DFT results

DFT (r2SCAN) run on CaDyTiNbO4N2 (Pc) finished: ρ = 6.08 g/cc, ΔE vs. competing phases = 40 meV atom⁻¹
r²SCAN+rVV10 run on LiMg2Bi2 (P-3m1) finished: calculated E_gap = 0.0 eV
HSEsol, of the electrons alone, at long wavelengths run on ordered Mg0.5Cd0.5Te (P-4m2) finished: birefringence = 0.014, refraction index = 2.449
DFT (r2SCAN) run on Na4Fe3NiAs4 (P-42m) finished: bulk modulus B0 = 48 GPa
DFT (r2SCAN) run on Na3YBr6 (P21/c), (010) surface finished: surface energy per unit area = 0.2 J/m^2
r²SCAN+D4 run on Li13I17 (Fmm2) finished: wavenumber of the lowest optical phonon at the Γ point = 10 cm^-1, frequency of the highest optical mode at the Γ point (LO–TO splitting included) = 409 cm^-1
harmonic phonons in HSE06 (as a correction to r²SCAN's) run on MgPt3O6 (C2/m) finished: ⟨ωph⟩ (HSE06) = 400 cm^-1, ZPE (HSE06) = 74.5 meV atom⁻¹, wavenumber of the softest cell-doubling phonon with the HSE06 hybrid functional (negative when imaginary) = 42 cm^-1, maximum phonon frequency (HSE06) = 684 cm^-1, rms vibrational amplitude of magnesium along a single axis at 0 K with the HSE06 hybrid functional = 0.0499 Å, HSE06-calculated mean force constant of the magnesium sublattice = 191 N/m
hybrid DFT (HSE06) run on Ta2O3Cl3 (Pmmm) finished: V/N = 25 Å³ per atom
G0W0 from r²SCAN run on Ti4Ru3 (I4/mmm), start: r²SCAN finished: hot-electron lifetime at 2 eV (G0W0) = 9.5 fs, mean free path for inelastic scattering of 2 eV electrons at the G0W0 level = 2.1 nm, G0W0 hole lifetime at 2 eV = 11.2 fs, hot-hole inelastic mean free path λh at 2 eV from one-shot GW = 3.5 nm, mean free path for inelastic scattering of 5 eV electrons at the G0W0 level = 0.9 nm
r²SCAN+U+rVV10 run on TlMnBr3 (Cmcm) finished: ρ = 5.87 g/cc, ΔE vs. competing phases = 12 meV atom⁻¹; vs experiment: TlMnBr3 (NH4CdCl3 type, Pnma): density = 5.73 g/cm³ (298 K, pycnometry)
r²SCAN+rVV10 run on ordered ReSe0.5S1.5 (P-1), (11-2) facet finished: surface energy per unit area = 0.8 J/m^2
DFT (r2SCAN) run on Hf4B2N3 (P-3m1) finished: bulk modulus B0 = 271 GPa
DFT (r2SCAN) run on thorium oxide telluride (P4/nmm), spin-restricted finished: ρ = 8.52 g/cc, energy of cohesion = 6.57 eV per atom; vs experiment: ThOTe (PbFCl type, P4/nmm): density = 9.72 g/cm³ (X-ray density, X-ray diffraction)
r²SCAN+rVV10 run on (NO)(B2F7) (P1) finished: E_f = -2.4 eV per atom
HSE06+D3 run on IrSiTe3 (R-3) finished: calculated Eg^dir = 1.25 eV, ρ = 8.26 g/cc, ΔE vs. competing phases = 122 meV atom⁻¹
r²SCAN+rVV10 run on LiGe2Br5 (Imm2) finished: ρ = 4.13 g/cc, ΔE vs. competing phases = 13 meV atom⁻¹, energy of cohesion = 2.97 eV per atom
phonons alone in r²SCAN, at 300 K run on Sc2TcCu (Pmma) finished: r2SCAN electron mean free path at 300 K, including any spin-orbit correction = 4.2 nm, intrinsic (phonon-limited) resistivity ρe-ph at T = 300 K (r²SCAN plus SOC correction, if any) = 35.87 uOhm cm
r²SCAN+rVV10 run on CdSnTe2 (P3m1) finished: bulk modulus B0 = 38 GPa
phonons at Γ and the response to a field (r²SCAN) run on ZnSb2 (P41212), temperature: 900, bands: hse06, carriers: electrons, doping: 19 finished: εs (AMSET input) = 13.6, polar phonon effective energy ħω_eff = 20 meV
DFT (r2SCAN) run on Ba2YbSc2S6 (C2/c) finished: ρ = 4.49 g/cc, ΔE vs. competing phases = 61 meV atom⁻¹, energy of cohesion = 5.21 eV per atom
r²SCAN+rVV10 run on zinc tin nitride (Pmc21) finished: E_f = -0.1 eV per atom
DFT (r2SCAN) run on Na3BaCa3 (P-6m2) finished: ρ = 1.78 g/cc, ΔE vs. competing phases = 47 meV atom⁻¹, energy of cohesion = 1.61 eV per atom, DOS at the Fermi level = 0.78 per eV per atom
DFT-PBEsol run on Ru4RhPdAg6Zn3Ge2Si (P4mm) finished: resistivity of a square wire of width 8 nm at 300 K = 16.7 uOhm cm
an independent-particle absorption spectrum (r²SCAN+rVV10, shifted to HSE06's gap) run on GaPHI (P3m1) finished: calculated absorption onset offset E_onset − Eg = 1.35 eV, birefringence value (Δn) at λ = 589 nm = 0.073, refractive index n (λ = 589 nm) = 2.55